Hf₂Ni₂GaBi [No. 122]
functional: r2SCAN shifted to the HSE06 gap
refractive index at 589 nm (across c): 4.52
refractive index at 589 nm (along c): 4.93